[harmonic transition-state theory on optB88-vdW//rev-vdW-DF2] reaction Si2H6* → 2 SiH3* on Ni/Si-terminated NiSi(111) precovered with 1.9 (EtCp) per nm², surface cell area 1.54 nm² (remark: the same calculation in rev-vdW-DF2 missed its lab check on clean surfaces' barriers; the barrier may be far too high, as the top wasn't joined to the reactant; no saddle, as the path falls straight to the products): log10 of the forward rate constant in s⁻¹ at 200 °C = 2.4, log10 of the forward rate constant in s⁻¹ at 300 °C = 3.7, log10 of the forward rate constant in s⁻¹ at 400 °C = 4.6, log10 of the backward rate constant in site⁻¹ s⁻¹ at 300 °C and unit coverages = -7.1
[DFT-HSE06] Sb on Se's site in free-standing monolayer GaSe (remark: such sites, shapes and spins missed their lab check): net magnetic moment from spin at q = +1 = 0.0 μB, distance from Sb to the nearest Se atom, charge state q = +1 = 2.62 angstrom, Bader charge of the Sb atom in charge state +1 = -0.05 e, net magnetic moment from spin at q = 0 = 1 μB, distance from Sb to the nearest Ga atom, charge state q = 0 = 2.59 angstrom, Bader charge of the Sb atom in charge state 0 = -0.27 e
[r²SCAN+rVV10 on r²SCAN geometries] BAs in F-43m, cleavage on the (110) plane, cut between atomic planes 1.69 Å apart, with B and As outermost on both sides (remark: not checked against measurements): relaxed cleavage energy (sum over both faces, 1×1 cell) = 3.57 J/m², ideal work of separation W_sep to create two unrelaxed surfaces = 5.37 J/m², critical stress σc for rigid cleavage, estimated at the r²SCAN peak-stress opening = 37.2 GPa
[r²SCAN-D4/SMD//B3LYP-D4] NH3-assisted aqueous reaction Si(NH2)2(OH)-OSiH3 + H2O (Si–O cleavage, Si oxynitride cluster model), 3 extra explicit H2O, [etchant] = 1 M, associative pathway (remark: this method missed its lab check; probably overstates the barrier, as another protonated group would leave first): effective activation Gibbs energy at 25 °C (maximum rise above the lowest preceding minimum, reactants included) = 71.3 kJ/mol, common logarithm of the transition-state theory (TST) rate per bond per second in 1 molar etchant at 25 °C = 0.3
[r²SCAN+rVV10] bare GaN(10-10) surface, surface Ga atom (bonded to 3 N, and to N of the adsorbate; level with the adsorbate-free surface's top heavy atom) beside reacted SiH3(NiPr2) (split into C6H16NSi (on Ga and N) and H (on Ga)), adsorbate coverage of 1.01 per nm² (remark: other products may be lower): Ga-N bond length (min) = 1.85 angstrom, maximum Ga–N bond length = 1.95 angstrom, Ga–N(ads) bond length = 2.28 angstrom
[DFT-HSE06] diamond cubic Si in Fd-3m, Pt_Si–Li_i pair, charge -1, spin 1, about Cs symmetry, nucleus: Pt with 4 Si at 2.32 to 2.35 Å and 1 Li at 2.45 Å, part of the defect and with the most spin (remark: transition-metal guests' couplings missed their lab check; the ground state is unsure; sensitive to the k-mesh; rough, as it's sensitive to the k-mesh; the orbital term is left out, and may be large): ¹⁹⁵Pt dipolar hyperfine constant A_dip (A∥ = A_iso + 2A_dip) = -116 MHz
[DFT-r2SCAN] monoclinic HfO2, Lu_Hf–Zr_Hf pair, charge -1, atom: O with 1 Zr at 2.00 Å, 1 Hf at 2.09 Å and 1 Lu at 2.15 Å, 2.0 Å from the defect: QTAIM atomic charge of O in the ground state = -1.31 e, O Bader charge variation ΔQ with respect to the perfect lattice = -0.01 e
[transition-state theory with Eckart tunneling on CCSD(T)//ωB97X-D3(BJ)] gas-phase conversion of WBr2F3 to WBrF4 via protonolysis by HF with release of HBr (remark: the same calculation in ωB97M-V missed its lab check on rates; overstated, as the saddle lies below the reactants; strong spin-orbit coupling is left out; its basis overbinds saddles with such heavy atoms, so the barrier is probably too low): log10 of the high-pressure-limit rate constant (cm³ molecule⁻¹ s⁻¹) at 100 °C = -12.7, log10 of the high-pressure-limit rate constant (cm³ molecule⁻¹ s⁻¹) at 200 °C = -12.9, log10 of the high-pressure-limit rate constant (cm³ molecule⁻¹ s⁻¹) at 300 °C = -13.0, log10 of the high-pressure-limit rate constant (cm³ molecule⁻¹ s⁻¹) at 400 °C = -13.0
[rev-vdW-DF2] bare Ir(111), ordered monolayer of the phosphonic acid C18H39O3P (R-PO(OH)2 → RPO3H* + ½ H2, R = octadecyl), 4.49 molecules per nm², 2 per cell (remark: not checked against measurements): bare-substrate work function = 5.79 eV
[LAK on r²SCAN geometries] a-In–Ga–Zn–O with cation ratio In:Ga:Zn = 2:1:3, O atom (bonded to 3 In and 1 Ga; 2.23 Å from the defect) at interstitial H (charge -1; as a hydroxyl; nearest metals Zn at 2.5 Å, Zn at 2.5 Å, In at 2.7 Å, Ga at 2.7 Å and Zn at 3.2 Å) (remark: such values missed their lab check; a learned potential made the glass; it may ionize in a larger cell; metals trap two of the electrons, and in HSE06 such forms are almost never as stable as charge +1; the sign means little, as η is near 1): ¹⁷O quadrupolar coupling constant C_Q = -2.65 MHz
[r²SCAN with half a core hole] a-In–Ga–Zn–O with cation ratio In:Ga:Zn = 1:3:2, O atom (neighbours Ga at 1.87 Å (which has 4 O), Zn at 2.02 Å (5 O), Zn at 2.04 Å (4 O)), non-defective cell, melt-quench realization 7, spectrum broadened by 1 eV, photon energies calibrated using the experimental ZnO peak (remark: not checked against measurements; a learned potential made the glass): oxygen K-edge photoabsorption cross section at peak 1 of 4 = 1.43 Mb, cross section at the 2nd of 4 maxima in the O K-edge NEXAFS = 0.95 Mb, O K-edge XANES intensity at the top of peak 3 of 4 (as a cross section) = 0.71 Mb, O K-edge absorption cross section at the 4th of 4 peaks = 0.53 Mb
[r²SCAN+rVV10] (101)-oriented alpha-cristobalite SiO2 with 4.9 Q3 Si-OH surface sites per nm², band of the Si-O stretch of OH bonded to Si (mixed with the motion of the slab's own bonds; one mode per cell) at the reacting site after the step O-HfCl3* + H2 → O-HfHCl2* + HCl (earlier: HfCl4 binds at O-H and loses Cl as HCl), cell area 1.6 nm² (remark: the product may have lower forms): average bond length for the stretching mode = 1.634 angstrom, k∥ (Cartesian, interatomic, along the bond) = 25.3 eV/Å², contrib. of named motion to band = 72 %
[RPBE on r²SCAN geometries] hexagonal titanium boride (TiB2) in P6/mmm, osmium interstitial migration (remark: not checked against measurements; may not be converged with the cell's size): formation energy of the highest transition state for Os migration, referenced to bulk Os = 12.33 eV
[r²SCAN with HSE06 band edges] cubic ordered Mg0.125Zn0.875Se in F-43m, Ca_Mg defect, atomically ordered alloy: single stable charge state of the dopant = 0.00 e
[r²SCAN+rVV10] cation-codoped polar orthorhombic ZrO2 containing Ca (6.25% of cation sites) and Mo (6.25% of cation sites), at zero stress, single quasirandom Zr28Ca2Mo2O64 supercell without domain walls, tensor axes: 1 long axis, 3 along P (P = 0 in fluorite) (remark: not checked against measurements; uncertain, as one strain is very soft): d33 = -3.5 pm/V, d31 = -6.0 pm/V, d32 = -3.6 pm/V, d15 = -4.1 pm/V, d24 = 10.6 pm/V
[PBE0-D3(BJ)/SMD//B3LYP-D4] the aqueous cleavage of the Si-O bond of Si(OH)3-OB(OH)3⁻ (a cluster model of borosilicate glass) by HF with HCl, 3 further explicit waters, etchant at 1 mol/L, its parts already together, associative path (remark: this method missed its lab check): ΔGRC relative to isolated reactants (T = 25 °C) = -33.8 kJ/mol, Gibbs energy of activation Δ‡G for TS1 measured from the isolated reactants (formation of the Si-F bond, 25 °C) = 17.0 kJ/mol, free energy of intermediate 1 (adduct) at 25 °C with respect to the separated reactants = -3.6 kJ/mol, Gibbs free energy of the second intermediate (adduct) relative to the separated reactants at 25 °C = -13.5 kJ/mol, G_rel of the 3rd TS (H transfer, T = 25 °C, zero at separated reactants) = 8.7 kJ/mol, free energy of adduct intermediate IM3 with respect to the isolated reactants at 25 °C = -4.2 kJ/mol